DFT results

[MACE-MPA-0 (machine-learned potential)] PtPdSi₄ (P4/mmm, no. 123), under 15 GPa pressure (remark: doubtful: it relaxed to a cell whose proportions differ from the given one's by over 8%; without LO-TO splitting): top zone-centre optical mode = 343 cm-1
[DFT (PBEsol)] K₂HgBrCl₃ (Cm, no. 8) (remark: doubtful): hole effective mass (harmonic mean over directions) = 1.444 m_0
[HSE06 hybrid DFT] Sr₂SnPbSi (Pm, no. 6) (remark: without LO-TO splitting): top zone-centre optical mode = 288 cm-1
[HSE06 hybrid DFT] ordered Cs₀.₂₅Rb₀.₂₅Na₀.₅Br₀.₂₅Cl₀.₇₅ (Cm, no. 8): computed direct gap Eg,dir = 5.353 eV
[r2SCAN meta-GGA] PbCdSn2Se4 (P2/m) (remark: without LO-TO splitting): top zone-centre optical mode = 154 cm-1
[DFT (PBEsol)] KSrI₃ (Cmcm, no. 63), under 8 GPa pressure: lowest q = 0 optical phonon frequency ν_opt (minus sign if imaginary) = 36.32 cm-1, mean high-frequency relative permittivity = 4.895, long-wavelength index of refraction (isotropic average) = 2.212
[DFT-LDA] Y₂H₂O₂SeS (Pm, no. 6) (remark: doubtful: it includes the strain energy of another functional's geometry): formation energy per atom = -2.17 eV atom⁻¹
[r2SCAN meta-GGA] BaCaBiAsO₆ (R3, no. 146): conduction-band effective mass = 0.42 m_0
[SevenNet-0 (machine-learned potential)] LaAgCdSb₂ (P3m1, no. 156): atomic volume = 29.0 Å3/atom
[DFT-LDA] Ta₂Ir (I4/mcm, no. 140): average DOS within approximately ±0.2 eV of the Fermi level = 0.791 states/eV per atom
[GAM] HfMoNiSi₂ (I4̄m2, no. 119): lowest q = 0 optical phonon frequency ν_opt (minus sign if imaginary) = 121.8 cm-1
[r2SCAN meta-GGA] Sr2WO5 (C2/c), -1.2% biaxial strain in the (001) plane: atomic volume = 14.4 Å3/atom
[PET-MAD-S 1.6 (machine-learned potential)] Zn₆S₅Se (C2/m, no. 12): formation energy per atom = -0.68 eV atom⁻¹
[HSE06 hybrid DFT] MoPt₂ (I4/mmm, no. 139): computed bandgap = 0.00 eV
[DFT (PBEsol)] HfTi₂Pt₄As₄ (I4̄2m, no. 121): hole effective mass (harmonic mean over directions) = 0.619 m_0, Voigt–Reuss–Hill shear modulus = 41.31 GPa, modulus of elasticity (Hill average) = 112.6 GPa, elastic constant C11 = 173.9 GPa, elastic constant C12 = 121.9 GPa
[HSE06 hybrid DFT] Ca₆TiS₈ (Fm3̄m, no. 225): computed bandgap = 2.57 eV
[r2SCAN meta-GGA] HgN₂ (C2/m, no. 12): computed direct gap Eg,dir = 1.196 eV
[HSE06+BSE] moganite (SiO₂), (010) in-plane biaxial strain of +1.5%: binding energy E_bind of the lowest momentum-direct exciton = 1.159 eV, refractive index n at 589 nm with electron-hole interaction = 1.591 [measured: unstrained SiO2 (quartz): refractive index = 1.544 (at 589 nm, single tabulated index); unstrained SiO2 (α-quartz, P3121): exciton binding energy = 0.6 eV (single crystal, approximate, absorption edge minus first exciton peak)]
[optPBE-vdW] NaLi3Be2Te2S2 (Cm): conduction-band effective mass = 0.48 m_0
[PET-OMat-S (machine-learned potential)] MnPtCu₂ (I4/mmm, no. 139): lowest q = 0 optical phonon frequency ν_opt (minus sign if imaginary) = 138.1 cm-1
[AM05] Ti₂Ag (I4/mmm, no. 139), -1.5% [001] uniaxial strain: lowest q = 0 optical phonon frequency ν_opt (minus sign if imaginary) = 136.1 cm-1
[BEEF-vdW] wurtzite InAs (P6₃mc, no. 186), (0001) in-plane biaxial strain of -4.5%: strain-induced change in total energy = 42.19 meV atom⁻¹, average in-plane stress (tensile positive) = -5.293 GPa
[PET-OMat-S (machine-learned potential)] CaSnTe₂ (P4/mmm, no. 123): incompressibility = 38 GPa
[rMS-RPBEl] KBaSeBr (P4/mmm, no. 123): formation energy per atom = -1.89 eV atom⁻¹